* monoclinic Cu2NiSiO5 (C2/m, No. 12), temperature: 300: HSE06 fractional four-phonon scattering rate Γ4/Γ_tot of heat-carrying phonons at 300 K from the HSE06 Boltzmann transport equation (BTE) 15.4 %, κ-weighted median phonon MFP (HSE06, BTE, 300 K) 50.8 nm
* monoclinic La3InTe2 (C2/m, No. 12), temperature: 300: HSE06 fractional four-phonon scattering rate Γ4/Γ_tot of heat-carrying phonons at 300 K from the HSE06 Boltzmann transport equation (BTE) 11.8 %, κ-weighted median phonon MFP (HSE06, BTE, 300 K) 36.4 nm
* Bi6NpO12 (R-3), temperature: 300: HSE06+D3 fractional four-phonon scattering rate Γ4/Γ_tot of heat-carrying phonons at 300 K from the HSE06 Boltzmann transport equation (BTE) 11.0 %, κ-weighted median phonon MFP (HSE06, BTE, 300 K) 25.7 nm
* orthorhombic HfV2O6 (Pbcn, No. 60), temperature: 300: HSE06 fractional four-phonon scattering rate Γ4/Γ_tot of heat-carrying phonons at 300 K from the HSE06 Boltzmann transport equation (BTE) 4.4 %, κ-weighted median phonon MFP (HSE06, BTE, 300 K) 12.7 nm
* orthorhombic Hg2ZnSe3 (Imm2, No. 44), temperature: 300: HSE06 fractional four-phonon scattering rate Γ4/Γ_tot of heat-carrying phonons at 300 K from the HSE06 Boltzmann transport equation (BTE) 32.0 %, κ-weighted median phonon MFP (HSE06, BTE, 300 K) 59.2 nm
* rhombohedral Ni3SeO6 (R3, No. 146), temperature: 300, grain: 20: HSE06 fractional four-phonon scattering rate Γ4/Γ_tot of heat-carrying phonons at 300 K from the HSE06 Boltzmann transport equation (BTE) 4.8 %, κ-weighted median phonon MFP (HSE06, BTE, 300 K) 53.6 nm
* O'3-NaNiO2, temperature: 300: HSE06 fractional four-phonon scattering rate Γ4/Γ_tot of heat-carrying phonons at 300 K from the HSE06 Boltzmann transport equation (BTE) 9.6 %, κ-weighted median phonon MFP (HSE06, BTE, 300 K) 18.1 nm
* monoclinic Sr2FeUO6 (P2_1/c, No. 14), temperature: 300: HSE06 fractional four-phonon scattering rate Γ4/Γ_tot of heat-carrying phonons at 300 K from the HSE06 Boltzmann transport equation (BTE) 7.2 %, κ-weighted median phonon MFP (HSE06, BTE, 300 K) 19.5 nm
* tetragonal NiFe2O4 (P4_122, No. 91), temperature: 300: HSE06 fractional four-phonon scattering rate Γ4/Γ_tot of heat-carrying phonons at 300 K from the HSE06 Boltzmann transport equation (BTE) 3.9 %, κ-weighted median phonon MFP (HSE06, BTE, 300 K) 220.5 nm, κL enhancement of the isotopically pure crystal over natural abundance at 300 K in HSE06 0.79 %
* hübnerite (MnWO4), temperature: 300: HSE06 fractional four-phonon scattering rate Γ4/Γ_tot of heat-carrying phonons at 300 K from the HSE06 Boltzmann transport equation (BTE) 6.9 %, κ-weighted median phonon MFP (HSE06, BTE, 300 K) 12.8 nm
* rhombohedral Sn3Te4 (R-3m, No. 166): HSE06+D3 fractional four-phonon scattering rate Γ4/Γ_tot of heat-carrying phonons at 300 K from the HSE06 Boltzmann transport equation (BTE) 8.2 %, κ-weighted median phonon MFP (HSE06, BTE, 300 K) 18.5 nm, κL enhancement of the isotopically pure crystal over natural abundance at 300 K in HSE06 1.4 %
* tetragonal La2SnTe (I4_1/amd, No. 141), temperature: 300, grain: 20: HSE06 fractional four-phonon scattering rate Γ4/Γ_tot of heat-carrying phonons at 300 K from the HSE06 Boltzmann transport equation (BTE) 16.5 %, κ-weighted median phonon MFP (HSE06, BTE, 300 K) 52.8 nm